Calculated properties

- BaGa2SeSTe2 [Ama2]: PBE0 (remark: doubtful: it includes the strain energy of another functional's geometry) BaGa2Se2Te2–BaGa2S2Te2 mixing energy (Cccm endmembers as reference) 0.982 meV per atom